Simulation summary

Rb2Zn5Sb4 (Cmcm) by r2SCAN+rVV10 -> average Rb Bader charge 0.76 e, average Zn Bader charge 0.33 e, average Sb Bader charge -0.79 e
CaMgSe2 (Cmcm) by r2SCAN+rVV10 -> average Ca Bader charge 1.49 e, average Mg Bader charge 1.67 e, average Se Bader charge -1.58 e
La5FeRe3O16 (P-1, triclinic) by r2SCAN+U -> average La Bader charge 2.20 e, average Fe Bader charge 1.49 e, average Re Bader charge 2.44 e, average O Bader charge -1.24 e
La7Ir3 (P63mc, hexagonal) by r2SCAN -> average La Bader charge 0.90 e, average Ir Bader charge -2.10 e
In6PoO12 (R-3, rhombohedral) by r2SCAN -> average In Bader charge 1.99 e, average Po Bader charge 3.02 e, average O Bader charge -1.25 e
La2RhGe (Amm2) by r2SCAN -> average La Bader charge 1.30 e, average Rh Bader charge -1.34 e, average Ge Bader charge -1.27 e
Tl2Ac2NpS6 (C2/m, monoclinic) by r2SCAN+rVV10 -> average Tl Bader charge 0.60 e, average Ac Bader charge 2.07 e, average Np Bader charge 2.04 e, average S Bader charge -1.23 e
Zr3CoGa3 (C2/m) by r2SCAN -> average Zr Bader charge 1.40 e, average Co Bader charge -0.72 e, average Ga Bader charge -1.16 e
Sc4Mg5Ni2 (P2/m, monoclinic) by r2SCAN -> average Sc Bader charge 1.26 e, average Mg Bader charge 0.11 e, average Ni Bader charge -2.79 e
PdAu2In2 (R-3m, rhombohedral) by r2SCAN -> average Pd Bader charge -0.41 e, average Au Bader charge -0.51 e, average In Bader charge 0.71 e
AuScS2 (R-3m, rhombohedral) by r2SCAN -> average Au Bader charge 0.19 e, average Sc Bader charge 1.88 e, average S Bader charge -1.04 e
C10H12CdN10O12 (P-1, triclinic) by r2SCAN+rVV10 -> average Cd Bader charge 1.44 e, average C Bader charge 1.01 e, average O Bader charge -0.91 e, average N Bader charge -0.69 e, average H Bader charge 0.52 e
AgPbMgCl5 (C2/c) by r2SCAN+rVV10 -> average Ag Bader charge 0.62 e, average Pb Bader charge 1.37 e, average Mg Bader charge 1.74 e, average Cl Bader charge -0.75 e
ScW2Mn9 (C2) by r2SCAN -> average Sc Bader charge 1.56 e, average W Bader charge -0.08 e, average Mn Bader charge -0.16 e
BaHf2F10 (C2/c, monoclinic) by r2SCAN -> average Ba Bader charge 1.79 e, average Hf Bader charge 2.92 e, average F Bader charge -0.76 e
LaMg2Ge2 (P4/mmm, tetragonal) by r2SCAN -> average La Bader charge 1.44 e, average Mg Bader charge 1.35 e, average Ge Bader charge -2.07 e
NbFeSi (P21/m) by r2SCAN -> average Nb Bader charge 1.06 e, average Fe Bader charge -0.12 e, average Si Bader charge -0.93 e
Nb4Co5Bi5 (I-4, tetragonal) by r2SCAN -> average Nb Bader charge 1.10 e, average Co Bader charge -0.68 e, average Bi Bader charge -0.21 e
CaZn2Al4 (Cmmm) by r2SCAN -> average Ca Bader charge 1.38 e, average Zn Bader charge -1.23 e, average Al Bader charge 0.27 e
Sr3BiMnO6 (P21/c, monoclinic) by r2SCAN+U -> average Sr Bader charge 1.59 e, average Bi Bader charge 1.65 e, average Mn Bader charge 1.79 e, average O Bader charge -1.37 e
C12H10Br3N2Sb (P-1) by r2SCAN+rVV10 -> average N Bader charge -1.36 e, average H Bader charge 0.09 e, average C Bader charge 0.16 e, average Sb Bader charge 1.53 e, average Br Bader charge -0.56 e
La6NiRhIn2 (P-1, triclinic) by r2SCAN -> average La Bader charge 1.17 e, average Ni Bader charge -1.52 e, average Rh Bader charge -1.68 e, average In Bader charge -1.90 e
ZrTi3Nb3 (P21/m) by r2SCAN -> average Zr Bader charge 0.74 e, average Ti Bader charge 0.68 e, average Nb Bader charge -0.93 e
MnCu4Ga (Cmmm, orthorhombic) by r2SCAN -> average Mn Bader charge 0.66 e, average Cu Bader charge -0.21 e, average Ga Bader charge 0.18 e